Computed values

r2SCAN ΔSCF on HSE06 geometries gives a Si atom (bonded to 2 O at 1.61 to 1.89 Å, 1 S at 2.06 Å and 1 Si at 2.35 Å; bonded to the added S; at the Si0.75Ge0.25/SiO2 interface at the channel's upper face) at a Si dangling bond (backed by one Ge, one O and one Si) with added S (charge +1; at the Si0.75Ge0.25/SiO2 interface at the channel's upper face) in a stack of HfO2/SiO2 on Si0.75Ge0.25(001) strained to Si (remark: atoms' shifts narrowly missed their lab check; one small model of the interface; the alloy is an ordered stand-in; the defect has rebonded away from its first site; the frozen core made Si's shifts 12% too large in test molecules) an E_B(Si 2p) − ⟨E_B⟩(Si 2p inside defect-free Si0.75Ge0.25) of 2.78 eV.
r2SCAN ΔSCF on HSE06 geometries gives a Si atom (bonded to 1 H at 1.46 Å and 3 O at 1.59 to 1.69 Å; bonded to the added H; 0.1 Å into the amorphous Al2O3 from the interface) at an O vacancy with added 2 H (charge +2; 0.4 Å into the amorphous Al2O3 from the interface) in a stack of non-crystalline Al2O3 layer over a non-crystalline SiO2 underlayer (remark: atoms' shifts narrowly missed their lab check; one small model of the interface; includes a wider rearrangement of the stack; the frozen core made Si's shifts 12% too large in test molecules) a ΔBE (Si 2p, same atom, with defect minus without) of 1.16 eV.
r2SCAN ΔSCF on HSE06 geometries predicts that a Si atom (bonded to 4 O at 1.59 to 1.64 Å; 4.6 Å from the defect's centre; 5.4 Å into the amorphous SiO2 from the other interface) at interstitial H (charge +1; 4.8 Å into the amorphous SiO2 from the interface) in a stack of SiO2 on (001) silicon under 1.5% in-plane biaxial compression (remark: atoms' shifts narrowly missed their lab check; one small model of the interface; the frozen core made Si's shifts 12% too large in test molecules) has a ΔBE (Si 2p, same atom, with defect minus without) of 0.70 eV.
r2SCAN ΔSCF predicts that the platinum-antimony pair (PtSi–SbSi) in diamond cubic Si [Fd-3m, No. 227] (charge +1, atom: Si with 1 Pt at 2.34 Å and 3 Si at 2.35 to 2.38 Å, 2.3 Å from the defect) (remark: such values missed their lab check; one k-point can split like atoms by about 0.3 eV; the frozen core may make Si's shifts 10 to 20% too large; less sure, as charge may have moved towards the hole) has a ΔE_B(Si 2p) relative to the perfect crystal of 0.46 eV and a final-state contribution to the Si 2p core-level shift relative to the perfect crystal of -0.17 eV.
r2SCAN ΔSCF on HSE06 geometries gives a Si atom (bonded to 4 Si at 2.35 to 2.63 Å; 2.1 Å from the defect's centre; 1.0 Å into the Si0.5Ge0.5 from the interface) at a Si vacancy (charge -2; 2.1 Å into the Si0.5Ge0.5 from the interface) in a stack of pseudomorphic Si0.5Ge0.5 layer on the Si(001) substrate (remark: atoms' shifts narrowly missed their lab check; one small model of the interface; the frozen core made Si's shifts 12% too large in test molecules) a ΔBE (Si 2p, same atom, with defect minus without) of -0.74 eV.
r2SCAN ΔSCF on HSE06 geometries gives a Si atom (bonded to 3 N at 1.75 to 1.85 Å and 2 Si at 2.28 to 2.47 Å; 1.3 Å from the defect's centre; 4.7 Å into the amorphous Si3N4 from the interface at the N face (000-1) of GaN) at an N vacancy (charge -1; 5.3 Å into the amorphous Si3N4 from the interface at the N face (000-1) of GaN) in a stack of Si3N4 on polar GaN surfaces (remark: atoms' shifts narrowly missed their lab check; one small model of the interface; the frozen core made Si's shifts 12% too large in test molecules) a Si 2p core-level shift with respect to the mean binding energy in the interior of a-Si3N4 without the defect of -1.96 eV.
HSE06 ΔSCF gives a Si atom (bonded to 3 O at 1.59 to 1.61 Å and 1 F at 1.63 Å; bonded to the added F; 1.3 Å into the amorphous SiO2 from the interface) at an O vacancy with added 2 F (charge 0; 0.5 Å into the amorphous HfO2 from the interface) in a stack of non-crystalline HfO2 layer over a non-crystalline SiO2 underlayer (remark: atoms' shifts narrowly missed their lab check; one small model of the interface; includes a wider rearrangement of the stack; the frozen core made Si's shifts 12% too large in test molecules) a Si 2p core-level shift with respect to the mean binding energy in the interior of a-SiO2 without the defect of 0.93 eV.
HSE06 ΔSCF gives a Si atom (bonded to 3 C at 1.86 to 1.88 Å; 0.0 Å from the defect's centre; 0.4 Å into the 4H-SiC from the interface) at a Si dangling bond (backed by three C) (charge 0; spin moment 1 μB; 0.4 Å into the 4H-SiC from the interface) in a stack of SiO2 on 4H-SiC(1-100) (remark: atoms' shifts narrowly missed their lab check; one small model of the interface; the mean of any spin-split line; the frozen core made Si's shifts 12% too large in test molecules) a Si 2p core-level shift (CLS) referenced to the average binding energy inside the 4H-SiC with the defect absent of -0.30 eV.